Task: estimate the PBEsol ΔSCF on r2SCAN+rVV10 geometries result for a Cl atom (in C3H7Cl2Si; bonded to Si; one of 2 alike) of the adsorbed product of the step N-H* + Si(nPr)Cl3 → N-Si(nPr)Cl2* + HCl on β-Si3N4(0001) with 6.0 NH2 and 6.0 NH per nm² (coverage 0.67 per nm²) (remark: its lab check passed, but had no case like this; the product may have lower forms).
Answer: binding energy E_b of the chlorine 2p3/2 level with respect to the vacuum level of the surface without adsorbates (calibrated to one measured line) 203.94 eV

Task: estimate the r2SCAN ΔSCF on r2SCAN+rVV10 geometries result for a Cl atom (in a molecule with no bond to the surface; bonded to 3 F) of intact adsorbed ClF3 on amorphous SiO2 surface at a coverage of 4.1 OH per nm² (coverage 0.69 per nm²) (remark: its lab check passed, but had no case like this; one small patch, and a learned potential made the glass; the surface is metastable, as it has a lower form; less sure, as electrons probably drifted into a level that the hole pulls down; a charge-transfer final state, so the main line may lie higher).
Answer: binding energy E_b of the chlorine 2p3/2 level with respect to the vacuum level of the surface without adsorbates (calibrated to one measured line) 211.23 eV